zinc-blende GaAs [F-43m], B on Ga's site next to interstitial H, charge 0, spin 1/2, about C3v symmetry, nucleus: As with 4 Ga at 2.44 to 2.46 Å, 3.74 Å from the atom with the most spin, mean of 3 alike by HSE06 → ⁷⁵As NQCC -4.15 MHz, electric field gradient asymmetry parameter 0.19, spin density integrated over the atom's Voronoi cell 0.028 electrons, s-projected spin magnetization within the atom's PAW sphere 0.002 electrons, p-orbital spin population in the atom's PAW sphere 0.013 electrons, atomic d spin population ρ<sub>d</sub> (PAW sphere) 0.001 electrons